Simulation summary

| formula | symmetry | case | theory | result |
|---|---|---|---|---|
| KCs2P | Fm-3m | - | PBEsol | calculated lowest direct bandgap 1.037 eV |
| Cu2CdSnSSe3 | Cm | +3% uniaxial deformation along [010], cell otherwise fixed | HSE06 | calculated lowest direct bandgap 0.715 eV; E_strained − E_unstrained 6.618 meV atom⁻¹; uniaxial stress (tension positive) 2.969 GPa |